Eu2InBi5 (space group I4/mmm) was studied in DFT-r2SCAN (remark: not the ground state), where its formation energy from the elements equals -0.52 eV per atom.

Li2PbNb2O7 (space group I4/mmm) was studied in SCAN, where its formation energy from the elements equals -2.49 eV per atom.

Within MACE-MPA-0 (machine-learned potential), Hg7S2Te5 (space group R3m) is found to have a formation energy from the elements of -0.15 eV per atom.

Ru2Ta2C3 (space group C2/m) was studied in DFT-PBEsol, where its formation energy from the elements equals -0.15 eV per atom.

Within DFT-r2SCAN, Ti2Ta2N3 (space group I4/mmm) is found to have a formation energy from the elements of -1.48 eV per atom.

Within MS0, TaOF2 (space group P4/mmm) is found to have a formation energy from the elements of -2.72 eV per atom.

Within DFT-r2SCAN, Ti4AgAl5 (space group P4/mmm) is found to have a formation energy from the elements of -0.38 eV per atom.

Within DFT-PBEsol, ordered Ru3Al2.5Ga1.5 (space group Pm) is found to have a formation energy from the elements of -0.39 eV per atom.

Within MS0, MgPtGa (space group I4mm) is found to have a formation energy from the elements of -0.68 eV per atom.

Within DFT-r2SCAN, Ag2AlBiO4 (space group P2/m) is found to have a formation energy from the elements of -1.35 eV per atom.

ZrVS2 (space group Pmma) was studied in SevenNet-l3i5 (machine-learned potential), where its formation energy from the elements equals -1.12 eV per atom.

La2OsRhSi4 (space group Amm2) was studied in DFT-PBEsol, where its formation energy from the elements equals -0.87 eV per atom.

Within MACE-MPA-0 (machine-learned potential), PbMgSe2 (space group P4/mmm) is found to have a formation energy from the elements of -0.52 eV per atom.

MnFe (space group Pmma) was studied in RPA@r²SCAN (remark: doubtful: it includes the strain energy of another functional's geometry), where its formation energy from the elements equals 0.09 eV per atom.

Within DFT-HSE06, ordered Zr0.5Ti1.5B (space group P1) (P1 ordering, 46% unlike pairs) (remark: doubtful: it includes the strain energy of another functional's geometry) is found to have a formation energy from the elements of -0.53 eV per atom.

Ca7Bi3O2 (space group I4/mmm) was studied in MACE-MPA-0 (machine-learned potential), where its formation energy from the elements equals -1.60 eV per atom.

CaBi2HfO6 (space group R3) was studied in DFT-r2SCAN, where its formation energy from the elements equals -2.48 eV per atom.

ordered Co2Ge0.5Si0.5 (space group P4/mmm) was studied in DFT-PBEsol, where its formation energy from the elements equals -0.06 eV per atom.

V2TiS4Se2 (space group P3m1) was studied in r²SCAN+rVV10, where its formation energy from the elements equals -1.08 eV per atom.

Within PET-OMat-S (machine-learned potential), Ag2HgGeS2Te2 (space group Ama2) is found to have a formation energy from the elements of -0.14 eV per atom.

Within PET-OMat-S (machine-learned potential), Pd6Se (space group R-3m) is found to have a formation energy from the elements of -0.05 eV per atom.

Within DFT-PBEsol, Mn2FePt9 (space group P-3m1) is found to have a formation energy from the elements of -0.27 eV per atom.

MnNi3Te2Se2 (space group Cmm2) was studied in vdW-DF-cx (remark: doubtful: it includes the strain energy of another functional's geometry), where its formation energy from the elements equals -0.22 eV per atom.

Within DFT-PBEsol, Na2LiFeH6 (space group P-3m1) is found to have a formation energy from the elements of -0.21 eV per atom.

Within DFT-PBEsol, La3GdIn4 (space group P4/mmm) is found to have a formation energy from the elements of -0.53 eV per atom.

PdAu2AgIn2 (space group R3m) was studied in PET-OMat-S (machine-learned potential), where its formation energy from the elements equals -0.14 eV per atom.

Within MACE-MPA-0 (machine-learned potential), Pb3GeSe4 (space group I4/mmm) is found to have a formation energy from the elements of -0.45 eV per atom.

BiTe2Cl4 (space group P-1) was studied in DFT (LDA) (remark: doubtful: it relaxed to a cell whose proportions differ from the given one's by over 8%), where its formation energy from the elements equals -0.79 eV per atom.

Within PBEsol+D3(BJ), RbMg4Sb3 (space group P4/mmm) (remark: doubtful: it includes the strain energy of another functional's geometry) is found to have a formation energy from the elements of -0.43 eV per atom.

Within DFT-PBEsol, Rh2Cu7 (space group P-31m) is found to have a formation energy from the elements of 0.02 eV per atom.

SrPtCu4 (space group P-6m2) was studied in GAM, where its formation energy from the elements equals -0.06 eV per atom.

ordered Ga0.25Sc0.75N (space group Imm2) was studied in DFT-PBEsol, where its formation energy from the elements equals -1.51 eV per atom.